First-principles data

PBEsol on HSE06 geometries predicts that the point defect Tiᵢ in beta-silicon nitride (charge 0, spin 1, about Ci symmetry, nucleus: Si with 4 N at 1.72 to 1.75 Å, 2.8 Å from the atom with the most spin, mean of 2 alike) (remark: this charge is never the stable one) has a N↑ − N↓ in the atom's Voronoi cell of 0.031 electrons. PBEsol on HSE06 geometries predicts that a nearest-neighbor Oᵢ–Au_{Si} pair in silicon (Si) (charge 0, spin 1/2, about Cs symmetry, nucleus: Si with 3 Si at 2.33 to 2.40 Å and 1 Au at 2.37 Å, 4.11 Å from the atom with the most spin) has a N↑ − N↓ in the atom's Voronoi cell of 0.018 electrons. r2SCAN on HSE06 geometries gives a nearest-neighbor Sn_{Si}–B_{Si} pair in quartz (silica) [P3₂21] (charge 0, spin 1/2, about C1 symmetry, nucleus: Sn with 4 O at 1.90 to 1.97 Å, part of the defect, 1.97 Å from the atom with the most spin) a N↑ − N↓ in the atom's Voronoi cell of -0.002 electrons. r2SCAN on HSE06 geometries predicts that interstitial Ta in 4H-SiC [P63mc] (4H polytype, charge 0, spin 1/2, about C3v symmetry, nucleus: C with 4 Si at 1.87 to 1.89 Å, 5.03 Å from the atom with the most spin, mean of 3 alike) has a N↑ − N↓ in the atom's Voronoi cell of 0.006 electrons. PBEsol on HSE06 geometries gives the point defect Ga_{Sn} in cassiterite (tin dioxide) (charge 0, spin 1/2, about C2v symmetry, nucleus: Sn with 6 O at 2.05 to 2.09 Å, 4.84 Å from the atom with the most spin, mean of 4 alike) a N↑ − N↓ in the atom's Voronoi cell of 0.000 electrons. r2SCAN on HSE06 geometries predicts that the point defect F_{As} in gallium arsenide (GaAs) (charge +1, spin 1/2, about Cs symmetry, nucleus: As with 4 Ga at 2.45 Å, 6.19 Å from the atom with the most spin, mean of 2 alike) (remark: this charge is never the stable one) has a N↑ − N↓ in the atom's Voronoi cell of 0.018 electrons. r2SCAN on HSE06 geometries predicts that the point defect Wᵢ in monoclinic hafnium oxide [P2₁/c] (charge -1, spin 1/2, about C1 symmetry, nucleus: Hf with 7 O at 2.04 to 2.23 Å, 5.24 Å from the atom with the most spin) has a N↑ − N↓ in the atom's Voronoi cell of 0.011 electrons. hybrid DFT (HSE06) gives the point defect Fᵢ in zincblende GeSi [F4̄3m] (an ordered alloy, charge 0, spin 1/2, about Cs symmetry, nucleus: Ge with 4 Si at 2.38 to 2.41 Å, 3.27 Å from the atom with the most spin, mean of 2 alike) (remark: this charge is never the stable one) a N↑ − N↓ in the atom's Voronoi cell of 0.016 electrons, a Ns↑ − Ns↓ in the atom's PAW sphere of 0.004 electrons, a site-projected net spin of p character (PAW sphere) of -0.004 electrons and an atomic d spin population ρd (PAW sphere) of 0.004 electrons.